We ran ωB97M-V/SMD//B3LYP-D4 with no outer waters on the [TeO(C2O4)(OH)4]²⁻ anion in water (octahedral, singlet, ligand bound by 1 carboxyl O; ligand, in any protonation state: oxalate) and found that its IAO charge on Te is 2.78 e, its Knizia IAO charge on the oxalate ligand is -1.59 e, its IAO charge per coordinated OH group (avg.) is -0.51 e, its oxo ligand charge (IAO) is -1.13 e and its partial charge on the most positive H atom from intrinsic atomic orbital analysis is 0.408 e. We ran ωB97M-V/SMD//B3LYP-D4 with no outer waters on the neutral complex [TeF3(OH)] in water (seesaw, singlet) and found that its IAO charge on Te is 2.32 e, its IAO charge per coordinated F (avg.) is -0.64 e, its partial charge on the hydroxide ligand from intrinsic atomic orbital analysis is -0.41 e and its partial charge on the most positive H atom from intrinsic atomic orbital analysis is 0.427 e.